r²SCAN predicts that magnesium nickel boride (MgNi3B2) (P6/mmm) has a calculated band gap of 0.0 eV.
PBE gives Sc3Zr (P63/mmc) an energy of formation of 0.0 eV/atom.
rev-vdW-DF2 predicts that thallium palladium selenide (Tl2PdSe2) (Pbam) has a volume of 26 Å³/atom.
r2SCAN+rVV10 predicts that Ti2K2O3S2 (C2/m) has an energy of formation of -2.4 eV/atom.
r²SCAN gives Sc2Sn (Pnma) (remark: the magnetic order is undecided) a largest atomic moment of 0.07 μB, a magnetisation of 0.02 T, a size of the spin polarisation at Fermi level of 42 % and a lead of parallel spins over the best other order of 0.0 meV per magnetic atom.
r2SCAN+U+rVV10 gives CsMnBr3 (Pm-3m) an energy of formation of -1.6 eV/atom.
PBE0 gives calcium beryllium chloride (CaBeCl4) (I41/a) a volume of 22 Å³/atom.
r²SCAN predicts that nickel iron sulfide (Ni11Fe4S16) (P3m1) has a density of 5.05 g/cm³, an energy above competing phases of 22 meV/atom, a cohesive energy of 4.26 eV/atom and a states at Fermi level of 0.34 per eV per atom.
r2SCAN with independent particles and HSE06's gap, where absorption reaches 1 per μm gives LaBO3 (Pnma) (gap: HSE06, wavelength: 589, thickness: 500) (remark: by direct transitions alone, 0.11 eV above the indirect gap) a photon energy at which absorption reaches 1 per μm of 6.79 eV.
r2SCAN+rVV10 gives VMnNi6 intermetallic (P4/mmm) a density of 8.72 g/cm³, a cohesive energy of 4.93 eV/atom and a states at Fermi level of 0.671 per eV per atom.
r²SCAN gives AlRbTe2O8 (C2/m) an energy of formation of -1.5 eV/atom.
r2SCAN+rVV10 predicts that TlOCl (R-3m) has a calculated excess of a free layer's least direct gap over its band gap of 0.08 eV, a depth of a free layer's highest filled level below the vacuum's of 8.32 eV, a step in the vacuum level across a free layer of 0.00 eV, a calculated excess of a free layer's band gap over the crystal's of 0.38 eV and a net moment of a free layer of 0 μB per nm².
HSE06 gives CuO (I4/mmm) a calculated least direct gap of 3.47 eV and a density of 6.10 g/cm³. Experiment gives CuO (tenorite, C2/c) a density of 6.508 g/cm³ (299 K).
r2SCAN+rVV10 gives cubic perovskite CaRbBr3 a calculated band gap of 4.8 eV.
HSE06 gives CaO2H2-II a calculated least direct gap of 6.40 eV.
r2SCAN+rVV10 predicts that magnesium beryllium telluride (Mg3Be2Te5) (Cmc21) has a density of 4.23 g/cm³, an energy above competing phases of 35 meV/atom and a cohesive energy of 3.34 eV/atom.
r2SCAN+D4 predicts that niobium telluride (NbTe2) (P-3m1) has an energy of formation of -0.6 eV/atom.
r2SCAN+U predicts that cesium iron oxide (Cs2FeO3) (C2/c) has a density of 5.27 g/cm³ and an energy above competing phases of 46 meV/atom.
r2SCAN+U predicts that LiSr2NiO4 (I4/mmm) (remark: the crystal is unstable) has an energy to give off O2 of 0.47 eV per molecule.
HSE06 gives MnNa2H2O (Cc) a calculated band gap of 3.2 eV.
r²SCAN gives Mg3PCl3 (Pm-3m) a calculated band gap of 2.9 eV.
r2SCAN+rVV10 predicts that calcium manganese antimonide (CaMn2Sb2) (P-3m1) has an energy of formation of -0.6 eV/atom.
r²SCAN predicts that platinum aluminum antimonide (PtAlSb) (F-43m) has a calculated band gap of 0.0 eV.
PBE predicts that LaHSe (P-62m) has an energy of formation of -1.4 eV/atom.